Calculated properties

## Ba2RuZnO6 [Fm-3m, #225]
MACE-MPA-0 (machine-learned potential) results
remark: not the ground state
wavenumber of the lowest-lying optical phonon at the Brillouin zone centre (negative if imaginary): 96.71 cm⁻¹

## Al3P2As [Imm2]
DFT-PBEsol results
wavenumber of the lowest-lying optical phonon at the Brillouin zone centre (negative if imaginary): 105.6 cm⁻¹
isotropic average of the lattice thermal conductivity tensor at room temperature: 40.62 W/(m·K)
Tr(κL)/3 at room temperature with zero isotopic mass variance: 40.62 W/(m·K)
direction-averaged optical dielectric constant: 8.732
polarization-averaged long-wavelength refractive index: 2.955

## Zn2SnGeAs4 [I-4, #82]
HLE16 results
CBM effective mass: 0.04 m_e

## LuZn [Pm-3m], on the lattice of ScZn
AM05 results
electronic DOS in a window of about ±0.2 eV centered on the Fermi energy: 0.928 states/eV per atom
average Fermi velocity: 3.452 10⁵ m/s

## Ca4Sn2SeO7 [Pm, #6]
DFT-PBEsol results
mean atomic volume: 14.4 Å^3/atom

## K2Zn2STe2 [C2/m, #12]
TASK results
hole effective mass (harmonic mean over directions): 0.611 m_e

## Ga4NAs3 [Cm, #8]
SG4 results
mean atomic volume: 19.3 Å^3/atom

## Pt2ZnCu5 [I4/mmm, #139]
DFT-PBEsol results
electronic DOS in a window of about ±0.2 eV centered on the Fermi energy: 0.237 states/eV per atom
G_Hill: 75.55 GPa
E_VRH: 200.6 GPa
C11: 319.7 GPa
C12: 104.8 GPa
C13: 159.8 GPa